Computed values

Formula, Case, Method, Remark, Result
a-HfO2 (F coverage: 6.7 nm⁻²), "reaction F* + HfCl4 → Cl* + HfFCl3, lateral cell area 1.19 nm², under 10 Pa of gas", transition-state theory on rev-vdW-DF2//r2SCAN+rVV10, not checked against measurements; one patch of a glass that a learned potential made; the slab has a lower form, Arrhenius activation energy of desorption of the gaseous product (250 °C) 1.26 eV; log10 of the rate constant of desorption of the gaseous product in s⁻¹ (250 °C) 6.1
pristine Ru(0001), "reaction HfCp(NMe2)3 → C11H22HfN3* + H* (by C-H scission; HfCp(NMe2)3 = (cyclopentadienyl)tris(dimethylamido)hafnium) at a full inhibitor layer of benzenethiol (bound by PhSH → C6H5S* + ½ H2; 1.9 per nm²), less one molecule per cell,, in-plane cell area 1.57 nm²", r2SCAN+rVV10, "an unconfirmed saddle; the inhibitors move aside, over an unknown barrier", reacting C-H distance at the transition state 1.48 Å; reacting H-Ru distance at the transition state 1.68 Å; reacting C-Ru distance at the transition state 2.31 Å
"TiN(111) with a full layer of O in the places of the next N, and H on one O in three, carrying the product of O-H* + MoO2Br2 → O-MoO2Br* + HBr", "reaction MoO2Br* + H2 → MoHOBr(OH)*, lateral cell area 0.93 nm², under 10 Pa of gas", transition-state theory on rev-vdW-DF2//r2SCAN+rVV10, "not checked against measurements; a higher saddle may lie on the way; other bonds change too; the product can fall back, so it assumes a further step that takes 1 s; the reference surface relaxed to a lower form", "log10 of the net rate per site in s⁻¹, ignoring competing reactions (150 °C) -14.5; log10 of the net rate per site in s⁻¹, ignoring competing reactions (250 °C) -13.8; log10 of the net rate per site in s⁻¹, ignoring competing reactions (350 °C) -13.3; log10 of the net rate per site in s⁻¹, ignoring competing reactions (450 °C) -12.9"
amorphous SiO2 surface bearing 4.1 OH groups per nm², "reaction O-H* + Mo(MeCp)(CO)2(NO) → O-Mo(CO)2(NO)* + MeCpH (Mo(MeCp)(CO)2(NO) = dicarbonyl(methylcyclopentadienyl)(nitrosyl)molybdenum) at a full inhibitor layer of (dimethylamino)trimethylsilane (bound by SiMe3(NMe2) + H* → SiC3H9* + C2H7N; 2.8 per nm²), lateral cell area 1.45 nm², under 10 Pa of gas", transition-state theory on ωB97M-V//r2SCAN+rVV10, "not checked against measurements; a higher saddle may lie on the way; a structure isn't fully relaxed; from a constrained structure, not a true saddle; one patch of a glass that a learned potential made; the slab has a lower form; with estimated vibrations", log10 of the rate constant of the reaction from the adsorbed state in s⁻¹ (250 °C) -23.8